Within rev-vdW-DF2, Zr7TiCo4 in C2/m (close pair) is found to have an electronic DOS in a window of about ±0.4 eV centered on the Fermi energy of 1.140 states/eV per atom.